Simulation summary

## the reaction HCOOH* + F* → HCOO* + HF* on Ru(0001)
rev-vdW-DF2 results
O-H bond length in the transition state (breaking bond): 1.18 Å
transition-state H–F distance for the bond being formed: 1.18 Å
TS imaginary mode frequency with a frozen slab (absolute value): 139 cm^-1
net adsorbate charge at the transition state from Bader analysis: -0.68 e
zero-point energy contribution to the forward activation barrier: -0.06 eV

## surface reaction HCOOH(ads) + Br(ads) → HCOO(ads) + HBr(ads) on Mo(321)
rev-vdW-DF2 results
O-H bond length in the transition state (breaking bond): 4.14 Å
transition-state H–Br distance for the bond being formed: 1.45 Å
TS imaginary mode frequency with a frozen slab (absolute value): 111 cm^-1
net adsorbate charge at the transition state from Bader analysis: -0.70 e
zero-point energy contribution to the forward activation barrier: -0.11 eV